Within PBEsol, Sc$_3$B$_3$N (space group R$\bar{3}$m, rhombohedral) is found to have a crystal density of 3.81 g/cm^3, a formation energy ΔE$_{cp}$ relative to the most competing phases of 23 meV/atom and a density of states at the Fermi energy of 0.38 per eV per atom.
Pb$_2$Ga$_4$SiO$_{10}$ (space group Fdd2, orthorhombic) was studied in r2SCAN, where its crystal density equals 5.25 g/cm^3, its formation energy ΔE$_{cp}$ relative to the most competing phases equals 64 meV/atom and its cohesive energy of the solid equals 4.96 eV/atom.
Within r2SCAN+U, PbCu$_2$WO$_6$ (space group Cmcm, orthorhombic) is found to have a crystal density of 7.31 g/cm^3 and a formation energy ΔE$_{cp}$ relative to the most competing phases of 94 meV/atom.
Within r2SCAN, AcGaO$_3$ (space group Pm$\bar{3}$m, cubic) is found to have a crystal density of 9.31 g/cm^3, a formation energy ΔE$_{cp}$ relative to the most competing phases of -42 meV/atom and a cohesive energy of the solid of 5.91 eV/atom.
YHSe (space group P$\bar{6}$m2, hexagonal) was studied in r2SCAN, where its crystal density equals 5.61 g/cm^3, its formation energy ΔE$_{cp}$ relative to the most competing phases equals -88 meV/atom and its cohesive energy of the solid equals 4.66 eV/atom.
Within r2SCAN, MnGeO$_4$ (space group Pmn2$_1$, orthorhombic) is found to have a crystal density of 5.71 g/cm^3, a formation energy ΔE$_{cp}$ relative to the most competing phases of 1 meV/atom and a cohesive energy of the solid of 4.96 eV/atom.
TlNi$_2$O$_4$ (space group Fd$\bar{3}$m, cubic) was studied in r2SCAN, where its crystal density equals 8.03 g/cm^3, its cohesive energy of the solid equals 4.24 eV/atom and its density of states at the Fermi energy equals 0.221 per eV per atom.
ordered CuGa$_{0.5}$Al$_{0.5}$Se$_2$ (space group P222$_1$, orthorhombic) was studied in r2SCAN, where its crystal density equals 5.16 g/cm^3, its formation energy ΔE$_{cp}$ relative to the most competing phases equals 1 meV/atom and its cohesive energy of the solid equals 3.70 eV/atom.
CuBe$_2$BS$_4$ (space group I$\bar{4}$, tetragonal) was studied in r2SCAN, where its crystal density equals 3.20 g/cm^3, its formation energy ΔE$_{cp}$ relative to the most competing phases equals 39 meV/atom and its cohesive energy of the solid equals 4.48 eV/atom.
Ta2Mo3N2 (space group I4/mmm) was studied in r2SCAN, where its crystal density equals 12.51 g/cm^3, its formation energy ΔE$_{cp}$ relative to the most competing phases equals 49 meV/atom and its density of states at the Fermi energy equals 0.45 per eV per atom.
BaCaHgSb2 (space group Cmc21) was studied in r2SCAN+rVV10, where its crystal density equals 6.11 g/cm^3, its formation energy ΔE$_{cp}$ relative to the most competing phases equals 86 meV/atom and its cohesive energy of the solid equals 3.07 eV/atom.
Within r2SCAN+rVV10, DyHS (space group P6$_3$/mmc, hexagonal) is found to have a crystal density of 7.29 g/cm^3 and a formation energy ΔE$_{cp}$ relative to the most competing phases of 6 meV/atom.